| compound | space group | case | method | result |
|---|---|---|---|---|
| Co2NbSi2 | I4/mmm, #139 | biaxially strained by +0.8% in the (100) plane | DFT-PBEsol | average volume per atom 12.6 Å³ per atom |
| AgCuIn2Bi2 | F222, #22 | - | MS0 | mean density of states in a window of roughly ±0.2 eV centred on EF 0.360 states/eV per atom |
| CsLi2Br3 | P-4m2, #115 | - | DFT-PBEsol | average volume per atom 29.0 Å³ per atom |
| Ti6Mn3TlCd2 | Cmmm | - | DFT-HSE06 | calculated VBM–CBM gap 0.00 eV |
| AuHg2AlS4 | I-42m, #121 | - | DFT-PBEsol | E_form -0.40 eV per atom |
| Ba2SrCl6 | P-62m | - | DFT-r2SCAN | CBM effective mass 0.59 m0 |
| BaRaCaSeO6 | F-43m, #216 | - | WC | calculated direct band gap 2.227 eV |
| Nb4TeSe | Imma, #74 | - | LDA (VWN) | mean density of states in a window of roughly ±0.4 eV centred on EF 0.628 states/eV per atom |